First-principles data

Calculations on a $\mathrm{O_{i}}$[0] center in MnGa$_{4}$Al intermetallic (I4/mcm, no. 140) (periodic cell with 24 atoms) with PBEsol+DMFT yield a largest persistent d-electron local moment in the paramagnet of 1.278 μ_B and a largest instantaneous d-shell magnetic moment of 2.253 μ_B. Calculations on V4AgS8 (I-4m2) with PBEsol+DMFT yield a largest persistent d-electron local moment in the paramagnet of 0.693 μ_B, a largest instantaneous d-shell magnetic moment of 1.927 μ_B and a quasiparticle mass enhancement factor m*/m$_{b}$ of 1.667. With PBEsol+DMFT, we obtain for Cr4AgZnTe5Se3 (Cm) a largest persistent d-electron local moment in the paramagnet of 3.393 μ_B and a largest instantaneous d-shell magnetic moment of 3.595 μ_B. Calculations on a $\mathrm{v_{O}}$[0] center (site 4 of 4) in Cs$_{2}$V$_{5}$O$_{13}$ (cesium vanadium oxide) (I4mm, no. 107) (periodic cell with 40 atoms) with PBEsol+DMFT yield a largest persistent d-electron local moment in the paramagnet of 0.891 μ_B and a largest instantaneous d-shell magnetic moment of 1.623 μ_B. With PBEsol+DMFT, we obtain for a $\mathrm{V_{Al}}$[0] center in FeCoAl$_{2}$ intermetallic (P4/mmm, no. 123) (32-atom supercell at +2.25% (001) epitaxial strain) a largest persistent d-electron local moment in the paramagnet of 1.307 μ_B and a largest instantaneous d-shell magnetic moment of 2.046 μ_B. With PBEsol+DMFT, we obtain for NiAl$_{2}$ intermetallic (Immm, no. 71) a largest persistent d-electron local moment in the paramagnet of 0.011 μ_B, a largest instantaneous d-shell magnetic moment of 0.964 μ_B and a quasiparticle mass enhancement factor m*/m$_{b}$ of 1.099. With PBEsol+DMFT, we obtain for a $\mathrm{Cu_{Fe}}$ center in Sr$_{2}$FeNiO$_{6}$ (strontium iron nickel oxide) (Fm-3m, no. 225) (1 in every 4 substituted) a largest persistent d-electron local moment in the paramagnet of 3.179 μ_B and a largest instantaneous d-shell magnetic moment of 3.405 μ_B. With PBEsol+DMFT, we obtain for Rb2TiF5 (Immm) a largest persistent d-electron local moment in the paramagnet of 0.977 μ_B and a largest instantaneous d-shell magnetic moment of 1.210 μ_B. Calculations on Co$_{2}$Pt$_{3}$Ni$_{2}$ intermetallic (R3m, no. 160) with PBEsol+DMFT yield a largest persistent d-electron local moment in the paramagnet of 1.482 μ_B and a largest instantaneous d-shell magnetic moment of 1.855 μ_B. Calculations on a (100)-oriented surface of VHfTaO$_{6}$ (vanadium hafnium tantalum oxide) (P4$_{2}$nm, no. 102) (4.7 Å thick) with PBEsol+DMFT yield a largest persistent d-electron local moment in the paramagnet of 1.938 μ_B and a largest instantaneous d-shell magnetic moment of 2.146 μ_B. With PBEsol+DMFT, we obtain for a neutral C vacancy in Ti4CrCN4 (R-3m) (40-atom cell) (remark: doubtful: differences from other cells or methods may come from unequal k-meshes, smearings or other settings) a largest persistent d-electron local moment in the paramagnet of 2.299 μ_B and a largest instantaneous d-shell magnetic moment of 2.681 μ_B. With PBEsol+DMFT, we obtain for Mn2AlGa5 (C222) a largest persistent d-electron local moment in the paramagnet of 2.566 μ_B and a largest instantaneous d-shell magnetic moment of 2.988 μ_B. Calculations on a $\mathrm{Zr_{Ga}}$ center in chromium gallium carbide MAX phase (Zr doping level: 25%) with PBEsol+DMFT yield a largest persistent d-electron local moment in the paramagnet of 0.395 μ_B and a largest instantaneous d-shell magnetic moment of 1.959 μ_B. Calculations on β-dibarium titanate with PBEsol+DMFT yield a largest persistent d-electron local moment in the paramagnet of 0.000 μ_B and a largest instantaneous d-shell magnetic moment of 1.247 μ_B. With PBEsol+DMFT, we obtain for SrZrPd$_{2}$ intermetallic (P4/mmm, no. 123) a largest persistent d-electron local moment in the paramagnet of 0.000 μ_B, a largest instantaneous d-shell magnetic moment of 0.693 μ_B and a quasiparticle mass enhancement factor m*/m$_{b}$ of 1.005. Calculations on a (11-20)-oriented surface of Ti$_{3}$Cu$_{4}$Al$_{2}$ intermetallic (P-3m1, no. 164) (4.2 Å thick) with PBEsol+DMFT yield a largest persistent d-electron local moment in the paramagnet of 0.651 μ_B, a largest instantaneous d-shell magnetic moment of 1.777 μ_B and a quasiparticle mass enhancement factor m*/m$_{b}$ of 1.408. With PBEsol+DMFT, we obtain for a $\mathrm{Se_{O}}$ center (next to 1 Sn) in Sr$_{4}$MnSnO$_{8}$ (strontium manganese tin oxide) (P4/mmm, no. 123) (1 in every 16 substituted) (remark: not the ground state) a largest persistent d-electron local moment in the paramagnet of 2.991 μ_B and a largest instantaneous d-shell magnetic moment of 3.191 μ_B. With PBEsol+DMFT, we obtain for O$_{7}$Si$_{2}$TiY (C2, no. 5) a largest persistent d-electron local moment in the paramagnet of 0.982 μ_B and a largest instantaneous d-shell magnetic moment of 1.307 μ_B. With PBEsol+DMFT, we obtain for a $\mathrm{Co_{i}}$[0] center in MgCo intermetallic (Fd-3m, no. 227) (periodic cell with 24 atoms) a largest persistent d-electron local moment in the paramagnet of 0.640 μ_B and a largest instantaneous d-shell magnetic moment of 1.513 μ_B. Calculations on ordered Hf$_{0.5}$Zr$_{0.5}$Ta$_{0.5}$Nb$_{0.5}$Sn (C2, no. 5) with PBEsol+DMFT yield a largest persistent d-electron local moment in the paramagnet of 0.073 μ_B, a largest instantaneous d-shell magnetic moment of 1.704 μ_B and a quasiparticle mass enhancement factor m*/m$_{b}$ of 1.025. With PBEsol+DMFT, we obtain for a $\mathrm{Cu_{i}}$[0] center in brownmillerite-type GaMnO$_{5}$Sr$_{2}$ (periodic cell with 36 atoms) a largest persistent d-electron local moment in the paramagnet of 4.628 μ_B and a largest instantaneous d-shell magnetic moment of 4.668 μ_B. With PBEsol+DMFT, we obtain for a $\mathrm{Nb_{Ti}}$ center in ordered Hf$_{0.8}$Ti$_{0.2}$S$_{2}$ (P-3m1, no. 164) (1 in every 4 substituted) a largest persistent d-electron local moment in the paramagnet of 0.257 μ_B and a largest instantaneous d-shell magnetic moment of 1.641 μ_B. With PBEsol+DMFT, we obtain for CoFe intermetallic (R-3m, no. 166) a largest persistent d-electron local moment in the paramagnet of 2.295 μ_B and a largest instantaneous d-shell magnetic moment of 2.607 μ_B. Calculations on Ir5Co4 (I4/mmm) with PBEsol+DMFT (remark: not the ground state) yield a largest persistent d-electron local moment in the paramagnet of 0.544 μ_B and a largest instantaneous d-shell magnetic moment of 1.591 μ_B.